We ran ωB97X-D3(BJ) on the reactant complex of the gas-phase ligand exchange Ru(EtCp)(dmpd) + Al(CH3)3 → Ru(EtCp)(CH3) + Al(dmpd)(CH3)2 (singlet; dmpd: 2,4-dimethylpentadienyl) and found that its Ru–C distance (bond broken in the reaction) is 2.14 Å, its Mayer bond order of the reaction's scissile Ru–C bond is 2.93, its Al–C distance (bond broken in the reaction) is 1.99 Å, its Mayer bond order of the reaction's scissile Al–C bond is 1.06, its Ru–C distance (bond formed in the reaction) is 3.84 Å and its MBO of the Ru–C bond that forms in the reaction is 0.00.
We ran ωB97X-D3(BJ) on the reactant complex of the gas-phase protolysis Ru(EtCp)(dmpd) + HCOOH → Ru(EtCp)(HCOO) + Hdmpd (singlet; Hdmpd: 2,4-dimethyl-1,3-pentadiene, dmpd: 2,4-dimethylpentadienyl) and found that its Ru–C distance (bond broken in the reaction) is 2.14 Å, its Mayer bond order of the reaction's scissile Ru–C bond is 2.97, its H–O distance (bond broken in the reaction) is 0.99 Å, its Mayer bond order of the reaction's scissile H–O bond is 0.85, its Ru–O distance (bond formed in the reaction) is 3.49 Å and its MBO of the Ru–O bond that forms in the reaction is 0.00.
When the reactant complex of the gas-phase insertion Ru(CH3)Cp(CO)2 + SiH2 → Ru(SiH2CH3)Cp(CO)2 (singlet) is calculated with ωB97X-D3(BJ), the Ru–C distance (bond broken in the reaction) is 2.14 Å, the Mayer bond order of the reaction's scissile Ru–C bond is 0.94, the Ru–Si distance (bond formed in the reaction) is 2.77 Å, the MBO of the Ru–Si bond that forms in the reaction is 0.42, the Si–C distance (bond formed in the reaction) is 4.58 Å and the MBO of the Si–C bond that forms in the reaction is 0.00.
We ran PBE0-D3(BJ) on gaseous Ru(CO)4(PF3) and found that its d_Ru-C (central atom-ligand bond) is 1.939 Å, its d_Ru-P (central atom-ligand bond) is 2.235 Å, its intrinsic atomic orbital charge on the central Ru is 0.34 e and its Bader charge of the central Ru atom is 0.55 e.
We ran ωB97X-D3(BJ) on the transition state of the gas-phase protolysis Ru(EtCp)(dmpd) + HI → Ru(EtCp)I + Hdmpd (singlet path, step 2 of 2; Hdmpd: 2,4-dimethyl-1,3-pentadiene, dmpd: 2,4-dimethylpentadienyl) and found that its Ru–C distance (bond broken in the reaction) is 2.17 Å, its Mayer bond order of the reaction's scissile Ru–C bond is 2.33, its H–I distance (bond broken in the reaction) is 2.63 Å, its Mayer bond order of the reaction's scissile H–I bond is 0.13, its Ru–I distance (bond formed in the reaction) is 3.61 Å and its MBO of the Ru–I bond that forms in the reaction is 0.24.
We ran ωB97X-D3(BJ) on the transition state of the gas-phase protolysis Ru(C2H5)Cp(CO)2 + CH3CH(CH3)OH → Ru(CH3CH(CH3)O)Cp(CO)2 + C2H6 (singlet path) and found that its length of the breaking Ru–C bond is 2.37 Å, its Mayer bond order for the Ru-C bond being cleaved is 0.47, its length of the breaking H–O bond is 1.38 Å, its Mayer bond order for the H-O bond being cleaved is 0.29, its Ru-O distance (forming bond) is 2.18 Å and its Mayer bond order of the developing ruthenium–oxygen bond is 0.38.
When the gas-phase reaction Ru(C2H5)Cp(CO)2 + SiCl(OSiH3)3 → RuCpCl(CO)2 + Si(OSiH3)3(CH2CH3) (second reactant: a molecular model of a chloride; surface modeled: silica) is calculated with ωB97X-D3(BJ), the reacting Ru-C bond length in reactant 1 is 2.13 Å, the Mayer bond order of the reacting Ru-C bond in the first reactant is 0.91, the Hirshfeld atomic charge on ruthenium in reactant 1 is 0.33 e, the second reactant's reacting Si–Cl bond length is 2.06 Å, the second-reactant Mayer bond order for the Si–Cl bond that undergoes reaction is 1.12 and the reaction-site Si charge in the second reactant from Hirshfeld population analysis is 0.57 e.
We ran ωB97X-D3(BJ) on the gas-phase ligand exchange Ru(dmpd)2 + Al(CH3)3 → Ru(dmpd)(CH3) + Al(dmpd)(CH3)2 (dmpd: 2,4-dimethylpentadienyl) and found that its r(Ru–C) for the bond formed in the first product is 2.05 Å, its Mayer bond order (MBO) of the newly formed Ru–C bond in the first product is 0.91, its Hirshfeld partial charge on the Ru atom of the first product is 0.41 e, its newly formed Al–C bond distance in product 2 is 1.99 Å, its Al–C Mayer bond order in the second product (new bond) is 1.44 and its Hirshfeld atomic charge of Al in the second reaction product is 0.46 e.